With r²SCAN+rVV10, we obtain for the reaction [C4H12NSi]* + Ru(dmbd)(CO)3 → [C4H12NSi]Ru(dmbd)(CO)2* + CO (Ru(dmbd)(CO)3 = tricarbonyl(2,3-dimethylbutadiene)ruthenium) at a full inhibitor layer of bis(dimethylamino)dimethylsilane (bound by SiMe2(NMe2)2 + H* → SiC4H12N* + C2H7N; 2.1 per nm²) on amorphous SiO2 with 4.1 OH per nm² (1.45 nm² cell) (remark: an unconfirmed saddle; one patch of a glass that a learned potential made; the slab has a lower form) a reacting Ru-N distance at the transition state of 2.82 Å and a reacting Ru-C distance at the transition state of 2.52 Å.

With r²SCAN+rVV10, we obtain for the reaction SnH4(g) → SnH3* + H* (dissociative adsorption) at the two atoms of one dimer (bare Si and bare Si) on otherwise Cl-covered Si(001)-2×1 (2.36 nm² cell) (remark: this method missed its lab check on barriers) an activation barrier (from the adsorbed state) of 0.01 eV, a transition-state energy (relative to the separated reactants) of -0.90 eV and a reverse barrier of 1.86 eV.

With LAK on r²SCAN geometries, we obtain for a Zn atom (bonded to 4 O; 3.07 Å from the defect) at interstitial H (charge -1; as a hydroxyl; nearest metals Ga at 2.5 Å, Ga at 2.6 Å, In at 2.8 Å, Ga at 3.1 Å and Ga at 3.1 Å) in amorphous indium gallium zinc oxide with an atomic ratio of In:Ga:Zn = 2:1:1 (remark: such values missed their lab check; a learned potential made the glass; it may ionize in a larger cell; metals trap two of the electrons, and in HSE06 such forms are almost never as stable as charge +1; includes a lasting rearrangement of the glass) a quadrupole coupling C_Q of ⁶⁷Zn of 20.1 MHz.

With RPBE + transition-state theory with a kT/h prefactor, we obtain for V_O close to the interface in SiO₂/Si(001) model 2 (5.0 Å into the amorphous SiO2 from interface 1, total charge 0, reaction: Si-Si + H2O → Si-OH + H-Si) (remark: one path at one site in one model; may include a change elsewhere in the stack; not checked against measurements) a log10 of the zero-point-corrected forward rate per second (at 125 °C) of -4.9, a log10 of the zero-point-corrected forward rate per second (at 400 °C) of 2.6, a log10 of the zero-point-corrected reverse rate per second (at 125 °C) of -19.7 and a log10 of the zero-point-corrected reverse rate per second (at 400 °C) of -6.1.